Calculated properties

At the PBEsol level, the (11-20) facet of hexagonal ordered Ta₀.₅Nb₀.₅C (space group No. 187) (film 7.4 angstroms in thickness) shows a density of states at the Fermi level of 0.507 states/eV per atom. According to SevenNet-0 (machine-learned potential), O-site As (next to 2 Hf) in tetragonal Ba₂HfZrO₆ (space group No. 123) (1-in-18 replacement) has a substitution energy of 7.07 eV. According to PBEsol, HfZrSnGeO8 (space group Pmmm) has a calculated band gap of 1.30 eV. According to LDA, the (110) facet of monoclinic NiCuSe₂S₂ (space group No. 10) (film 8.7 angstroms in thickness) has a work function of 5.04 eV.